Calculated properties

Ga8AsBr8Cl7 (C2)
functional: rev-vdW-DF2
calculated minimum direct band gap: 0.97 eV

Cu2CdSnTe2Se2 (Fmm2)
functional: r2SCAN+rVV10
density ρ: 5.95 g/cm3
energy relative to the most stable decomposition products: 32 meV/atom
cohesive energy: 3.26 eV/atom

YScMg7Sn (P4/mmm), interstitial H atom
functional: r²SCAN
remark: sensitive to the k-mesh
binding energy E_b of one inserted H atom: 0.89 eV

AlB2-type MgB2 (10-11) (P6/mmm)
functional: r²SCAN
work function φ: 3.56 eV

Sr7Ag2O12 (R32)
functional: HSE06
calculated band gap: 2.28 eV

Mg15Te4Se11 (P-3m1)
functional: r²SCAN
volume per atom: 22.0 Å3/atom

Li4Ag5CuCd4In10S24 (P-4), neutral Ag-site vacancy
functional: r2SCAN+rVV10
vacancy-induced Δμ_tot: 0.94 Bohr magnetons

Sr2NiBON (P4/nmm)
functional: r2SCAN+rVV10
volume per atom: 14.4 Å3/atom

Sr2SnGeS4 (Cm)
functional: DD-r2SCANH with spin-orbit coupling
difference between the lowest direct and fundamental band gaps (E_dir − E_g) in DD-r2SCANH: 0.00 eV

CuGe2P3 (Cc)
functional: r²SCAN
calculated minimum direct band gap: 0.61 eV
experiment: CuGe2P3 (E1, F-43m): optical gap 0.9 eV (powder, 300 K, diffuse reflection)

Ti2W2AlC3 (P-6m2)
functional: r²SCAN
volume per atom: 11.7 Å3/atom

Mg2ScO2(BO3) (Pbam)
functional: r²SCAN
density ρ: 3.40 g/cm3
energy relative to the most stable decomposition products: 1 meV/atom
cohesive energy: 6.26 eV/atom